DFT results

According to r2SCAN+rVV10, TiO(SO$_4$) (titanyl sulfate) [P2$_1$2$_1$2$_1$] (window: 120 400) has a scattering efficiency of the strongest Raman line between 120 and 400 cm⁻¹ of 152.2 10⁻⁹ per cm and steradian, a scattering efficiency of all the Raman lines between 120 and 400 cm⁻¹, longitudinal ones aside of 990.1 10⁻⁹ per cm and steradian, a share of the strongest Raman line between 120 and 400 cm⁻¹ in the spectrum's area of 6 % and a highest vibration at Γ, without the longitudinal shift of 1265 cm⁻¹. At the r²SCAN level, Li$_2$ThC$_3$N$_6$ [P3$_1$12] (window: 120 400) shows a scattering efficiency of the strongest Raman line between 120 and 400 cm⁻¹ of 128.1 10⁻⁹ per cm and steradian, a scattering efficiency of all the Raman lines between 120 and 400 cm⁻¹, longitudinal ones aside of 663.3 10⁻⁹ per cm and steradian, a share of the strongest Raman line between 120 and 400 cm⁻¹ in the spectrum's area of 10 % and a highest vibration at Γ, without the longitudinal shift of 2236 cm⁻¹. At the r2SCAN+rVV10 level, TaRb$_3$S$_4$ [Pnma] (window: 120 400) shows a scattering efficiency of the strongest Raman line between 120 and 400 cm⁻¹ of 95.3 10⁻⁹ per cm and steradian, a scattering efficiency of all the Raman lines between 120 and 400 cm⁻¹, longitudinal ones aside of 465.8 10⁻⁹ per cm and steradian, a share of the strongest Raman line between 120 and 400 cm⁻¹ in the spectrum's area of 11 % and a highest vibration at Γ, without the longitudinal shift of 447 cm⁻¹.